First-principles data

Crystal	Symmetry	System	Functional	Remark	Result
bulk GaN (P63mc) in which silicon occupies 6.25% of the gallium positions (impurity density 2.7×10²¹ cm⁻³)	-	periodically repeated neutral dopants, lattice constants fixed at the undoped r2SCAN values, no SOC	HSE06 on r²SCAN geometries	this method missed its lab check	electron optical effective mass 0.608 m₀; unscreened plasma energy ħω_p 2.50 eV
the gas-phase dissociation ZrO2⁻ → ZrO⁻ + O	-	-	ωB97M-V//ωB97X-D3(BJ)	not checked against measurements	energy of dissociation at 0 K 6.81 eV
reaction Mo(N(CH3)2)* → Mo(CH3NCH2)* + H* on Si-terminated tetragonal MoSi2(112)	-	-	r²SCAN+rVV10//rev-vdW-DF2	the same calculation in rev-vdW-DF2 missed its lab check; the barrier may be too low, as DFT didn't follow the whole path	Ea from the adsorbed reactant 0.51 eV
water-solvated [Si(C₂H₄NO₂)(OH)₃] complex	-	trigonal bipyramidal, singlet, ligand bound by 1 O on N and 1 carbonyl O, protonated at amide N; ligand, in any protonation state: acetohydroxamate	ωB97M-V/SMD//B3LYP-D4 with 12 explicit outer waters	-	sum of IAO charges on the outer-shell water molecules -0.02 e
rock-salt HfN	Fm-3m	r2SCAN structure	HSE06	-	resistivity–mean free path product, constant-λ approximation 6.62 ×10⁻¹⁶ Ω m²
amorphous In-Ga-Zn-O (In:Ga:Zn = 2:1:2)	-	O atom (bonded to 2 In and 2 Zn at 1.94 to 2.22 Å), defect-free quenched configuration #2	r²SCAN with semicore states	such values missed their lab check; a learned potential made the glass	¹⁷O C_Q -3.60 MHz
the gas-phase ion-pair formation e⁻ + MnCl(CO)2 → MnCl(CO)⁻ + CO⁺ + e⁻	-	-	B2GP-PLYP-D3(BJ)//ωB97X-D3(BJ)	not checked against measurements; spin-contaminated	thermochemical threshold at 0 K 13.66 eV
gaseous V(NMe2)2	-	name: bis(dimethylamido)vanadium	B2GP-PLYP-D3(BJ)//ωB97X-D3(BJ)	not checked against measurements	EA_v -0.04 eV
gas-phase dissociative ionization e⁻ + RuCpMe → RuCp⁺ + CH3 + 2 e⁻	-	-	CCSD(T)//ωB97X-D3(BJ)	not checked against measurements; some of this molecule's thresholds have a large triples correction	thermochemical threshold at 0 K 8.72 eV
(-111)-oriented monoclinic ZrO₂ after surface hydroxylation (4.5 × 10¹⁴ OH/cm² in bridging sites)	-	surface Zr atom (bonded to 6 O, and to N of the adsorbate; 1.5 Å below the adsorbate-free surface's top heavy atom; one of 2 alike) beside the adsorbed product of the step O-H* + Zr(NMe2)4 → O-Zr(NMe2)3* + HNMe2, coverage 0.75 × 10¹⁴ cm⁻²	r²SCAN ΔSCF on r²SCAN+rVV10 geometries	its lab check passed, but had no case like this; the product may have lower forms; less sure for a transition metal in a compound	ΔEB(Zr 3d5/2) relative to the substrate line -0.09 eV; Zr 3d5/2 core-level shift excluding final-state screening, relative to the same line of the substrate -0.07 eV; Zr 3d5/2 final-state shift vs. the substrate line -0.02 eV
an isolated pair of neutral K and Tc atoms	-	lowest electronic state found, the interaction energy over the bare nuclei's repulsion	scalar-relativistic r²SCAN	not checked against measurements; r2SCAN's free Tc atom has a configuration that isn't the lowest in CCSD(T)	V(r)/[Z₁Z₂e²/(4πε₀r)] at a separation of 1.5 Å 0.00185; V(r)/[Z₁Z₂e²/(4πε₀r)] at a separation of 1.6 Å 0.00127; V(r)/[Z₁Z₂e²/(4πε₀r)] at a separation of 1.8 Å 0.000610; V(r)/[Z₁Z₂e²/(4πε₀r)] at a separation of 2 Å 0.000331; V(r)/[Z₁Z₂e²/(4πε₀r)] at a separation of 2.2 Å 0.000144; V(r)/[Z₁Z₂e²/(4πε₀r)] at a separation of 2.4 Å 1.62e-05
Ru(0001) with one hcp-bound O atom per four top-layer Ru atoms (2×2 periodicity)	-	surface Ru atom (bonded to 9 Ru, and to N of the adsorbate; 1.1 Å below the adsorbate-free surface's top heavy atom) beside intact adsorbed NF3, coverage 0.99 × 10¹⁴ cm⁻²	r²SCAN on r²SCAN+rVV10 geometries	at best metastable, as a reacted form is lower	net Bader charge of the ruthenium atom in the ground state 0.07 e; q_Bader(Ru) with the core hole (hole charge included) -0.21 e
gas-phase oxidative addition Ru(chd)(CO)2 + H2O → RuH(chd)(OH)(CO)2	-	chd: 1,3-cyclohexadiene	r²SCAN-D4//ωB97X-D3(BJ) (ωB97X-V for some structures)	the same calculation in ωB97M-V missed its lab check on transition metals' reaction enthalpies; a species has a lower, rearranged form	ΔH_rxn at 298 K -13.5 kJ/mol
Pt(111) at a terrace loading of 5.6 Cl/nm²	-	etch step *PtCl3 + *Cl → PtCl4(g) (the Pt is an adatom, and takes Cl from the terrace), 1.07 nm² supercell	rev-vdW-DF2//r²SCAN+rVV10	not checked against measurements; a higher saddle may lie on the way; its electronic state is in doubt; the open-shell product is less sure	overall activation energy with desorption included, taken as the largest climb from any state to a later one 3.88 eV
fcc Cu(111)/hcp Ru(0001) junction with 6.8 × 10¹⁴ N atoms/cm² at the interface	-	bottom-to-top order, 13:12 surface-cell match, maximum strain 1.4%, 16° twist between close-packed rows of successive crystals	RPBE	the same calculation in r2SCAN missed its lab check; an idealized interface	W_sep at the weakest cut 1.29 J/m2
atomic H on CO-precovered Ir(111) (7.8 CO/nm²)	-	supercell area of 1.03 nm²	RPBE//rev-vdW-DF2	the same calculation in rev-vdW-DF2 missed its lab check on clean surfaces	E_f [reference species: H₂(g)] -0.19 eV; change in adsorbate binding energy from the clean surface (positive = weakened, negative = strengthened) 0.19 eV
B19 AuCd	Pmma, #51	relaxed using the r2SCAN functional, b the shortest axis and c the longest	PBEsol	-	ρλ along the a axis at constant λ 8.91 ×10⁻¹⁶ Ω m²; ρ₀λ product along b (constant mean free path approximation) 9.40 ×10⁻¹⁶ Ω m²; c-axis ρ₀λ figure of merit in the constant-mean-free-path approximation 9.71 ×10⁻¹⁶ Ω m²; ρ×λ figure of merit (constant mean free path, from the isotropic average of the conductivity tensor) 9.32 ×10⁻¹⁶ Ω m²
lone Cu adatom on two epitaxial W monolayers strained to the in-plane lattice of the underlying Ta(110)	-	-	r²SCAN+rVV10	the added element's arrangement is assumed	nearest-neighbor W distance at the lowest-energy site 2.49 Å; adatom height at the lowest-energy site, relative to the outermost atom of the clean surface 1.76 Å; net atomic charge from Bader analysis at the most stable site -0.29 e; adatom spin moment magnitude (Hirshfeld) at the preferred adsorption site 0.00 Bohr magnetons
ZrGa2	Cmmm	r2SCAN structure, axes a < c < b	LAK	-	Sharvin conductance per unit area through the (001) plane 0.316 ×10¹⁵ S/m²; Sharvin conductance per unit area through the (100) plane 0.466 ×10¹⁵ S/m²; Sharvin conductance per unit area through the (010) plane 0.415 ×10¹⁵ S/m²; Sharvin conductance per unit area through the (110) plane 0.467 ×10¹⁵ S/m²; Sharvin conductance per unit area through the (101) plane 0.422 ×10¹⁵ S/m²; Sharvin conductance per unit area through the (011) plane 0.329 ×10¹⁵ S/m²
delta′-Al₃Li	-	relaxed using the r2SCAN functional	r²SCAN	-	resistivity–mean free path product, constant-λ approximation 8.17 ×10⁻¹⁶ Ω m²
clean α-Al₂O₃(0001) surface	-	band of the symmetric N-C stretch of CH3 bonded to N (mixed with the rock of CH3 bonded to N; one mode per cell) at the reacting site after the step SiMe3(NMe2) → SiMe3* + NMe2*, 1.4 nm² surface cell	rev-vdW-DF2	the product may have lower forms	⟨d⟩ of the stretching bonds 1.449 Å
H at the Σ5 (310)[001] symmetric tilt grain boundary in fcc Cu	-	one solute atom per 0.81 nm²	r²SCAN	this method missed its lab check	lowest segregation energy, referenced to an interstitial site in bulk Cu (negative values favour segregation) -0.23 eV
S in place of one Si atom 4.5 Å below the Si-terminated CoSi2(111) surface	-	-	RPBE on rescaled rev-vdW-DF2 geometries	the same calculation in rev-vdW-DF2 missed its lab check on pure metals; the thin clean slab is slightly more stable with its upper planes slid	ΔE for host + H₂S(g) → host with S replacing one Si + H₂(g) + Si(s) 1.42 eV; segregation energy E_seg with respect to the same type of site at a depth of 6.1 Å (negative if this site is favoured) 0.01 eV
GeYZn	P6₃/mmc, #194	relaxed using the r2SCAN functional	LAK + Boltzmann transport with a constant mean free path	not checked against measurements	Δρ⊥/ρ0 (orbital, averaged over three axes, Bλ = 100 T·nm) 1.5 %; Δρ⊥/ρ0 (orbital, averaged over three axes, Bλ = 1000 T·nm) 44 %; three-axis-averaged longitudinal orbital magnetoresistance at Bλ = 100 T·nm 0.23 %; three-axis-averaged longitudinal orbital magnetoresistance at Bλ = 1000 T·nm 3.7 %
ferroelectric Pca2_1 Hf₀.₅Zr₀.₅O₂(001) film sandwiched between W(110) electrodes under short-circuit conditions	-	8 cation planes thick, ordered alloy, bcc W strained to fit the film, abrupt single-domain model, polarization counted from cubic fluorite, with Ta in place of all the outermost cations and 1/2 O added for each outermost cation at its top interface, polarized away from the top interface, planes counted from the interface that the polarization points away from	r²SCAN+rVV10	not checked against measurements	mean net Bader charge on the cations of cation layer 1 2.58 e; mean net Bader charge on the cations of cation layer 2 2.67 e; mean net Bader charge on the cations of cation layer 3 2.67 e; mean net Bader charge on the cations of cation layer 4 2.67 e; mean net Bader charge on the cations of cation layer 5 2.67 e; mean net Bader charge on the cations of cation layer 6 2.67 e
amorphous InGaZnO4 of low density (5.24 g/cm³)	-	O atom (bonded to 3 In and 1 Ga; 3.10 Å from the defect) at an O vacancy holding one H (charge +1; as H on metal; the missing O was bonded to 1 In, 1 Ga and 1 Zn; nearest metals Zn at 1.9 Å, In at 2.2 Å, Zn at 2.7 Å, Ga at 2.9 Å and In at 3.2 Å)	r²SCAN	such values missed their lab check; a learned potential made the glass	¹⁷O C_Q -3.52 MHz; asymmetry ηQ of the quadrupole coupling tensor 0.22
AlN(10-10), with one OH on each top Al and one H on each top N	-	-	HSE06//r²SCAN+rVV10	the surface is metastable, as it has a lower form; a thin slab's edges, which may be those of its other face	VBM energy with respect to the vacuum level -7.52 eV; conduction band minimum relative to the vacuum level -1.66 eV
Si₄O₅N₂ in non-crystalline form	-	reaction Si-O + HF → Si-F + H-O of one molecule with one Si-O bond, one representative site, d(Si–O) = 1.61 Å, ∠Si–O–Si = 167°, attacked Si bound to 2 O + 2 N, leaving O to 2 Si	transition-state theory on r²SCAN+rVV10	not checked against measurements; a learned potential made the glass; other bonds change too; a higher saddle may lie on the way; no tunnelling or back reaction	lg A at 25 °C (prefactor A in s⁻¹, incl. ZPVE contribution) 12.8; intrinsic rate constant at 400 °C with the molecule in place at the bond (log10 of the value in s⁻¹) 1.5; common logarithm of the rate per bond in s⁻¹ at sorption equilibrium with 1 bar of gas at 400 °C -2.6; lg A at 400 °C (prefactor A in s⁻¹, incl. ZPVE contribution) 12.5; intrinsic rate constant at 900 °C with the molecule in place at the bond (log10 of the value in s⁻¹) 6.1; common logarithm of the rate per bond in s⁻¹ at sorption equilibrium with 1 bar of gas at 900 °C 0.8
the gas-phase dissociative ionization e⁻ + InBr3(CO) → InBr3⁺ + CO + 2 e⁻	-	-	PBE0-D3(BJ)//ωB97X-D3(BJ)	not checked against measurements	thermochemical threshold at 0 K 10.33 eV
coherently strained Cu film on bare cubic TaN(100)	-	-	rev-vdW-DF2	the same calculation in r2SCAN+rVV10 missed its lab check on wetting; depends on the slab's thickness, as the crystal is unstable; includes a change of the substrate itself; a form with a torn or sheared substrate is lower; a soft, vacancy-free slab, unlike the real crystal; the slab's layers can slide, which moves energies by 0.2 eV	energy change per atom on transferring metal from its unstrained bulk to monolayer 2 -0.27 eV
N_O in amorphous In-Ga oxide (In:Ga = 1:2)	-	O site, first coordination shell in the undefected structure: 2 Ga (1.94, 1.97 Å) + 1 In (2.19 Å)	DD-PBE0	a learned potential made the glass; not checked against measurements, and a related check on crystals missed; a single hole may be bound too weakly; one site in one model	effective electron correlation energy (U) 0.49 eV
OH⁻-induced Ge–Ge cleavage of GeH(GeH₃)(OH)-GeH₃ in water (cluster model for Ge)	-	3 added explicit waters, c(etchant) = 1 mol/L, along the associative path	LC-ωPBE-D3(BJ)/SMD//B3LYP-D4	this method missed its lab check; ωB97M-V's barriers for Ge and SiGe are far above those from measured etch rates	effective activation Gibbs energy at 25 °C (maximum rise above the lowest preceding minimum, reactants included) 89.6 kJ/mol; log10(k_Eyring/s⁻¹) per bond at 25 °C with 1 mol/L etchant -2.9